Co15Lu2Ru2 (space group R-3m, no. 166) was studied in PBEsol, where its crystal density equals 10.26 g cm⁻³ and its DOS at E_F equals 1.23 per eV per atom.
Within r2SCAN, MnTa7Ti4 (space group P4/mmm, no. 123) (remark: the magnetic order is undecided) is found to have a largest site-resolved magnetic moment of 3.32 Bohr magnetons, a volume magnetization μ_0M of 0.09 T, an unsigned degree of spin polarisation at E_F of 6 % and a FM stabilisation energy against the most favourable competing order of 0.0 meV per magnetic atom.
Within r²SCAN+rVV10, Mg2NiP2 (space group Immm, no. 71) is found to have a crystal density of 3.42 g cm⁻³, a decomposition energy (negative if stable) of 86 meV per atom, a cohesive energy E_c of 3.76 eV per atom and a DOS at E_F of 0.17 per eV per atom.
Within r2SCAN, Mg3O2 (space group Immm) is found to have a calculated bandgap energy of 1.13 eV.
Within r2SCAN, the (0001) Bi2In3Li3 surface (space group R-3m, no. 166) (remark: perhaps lowered by a distortion) is found to have an E_surf of 0.39 J/m2.
Ni3Sn4Ti4 (space group P-43m, no. 215) was studied in r2SCAN, where its magnetic moment equals 0.00 Bohr magnetons per atom.
the (10-10) Ga6MnN6V11 surface (space group P31m, no. 157) was studied in r2SCAN, where its E_surf equals 2.00 J/m2.
The (111) surface of Nb6BiSb (space group Fmmm) was studied in r2SCAN (remark: perhaps lowered by a distortion), where its E_surf equals 1.38 J/m2.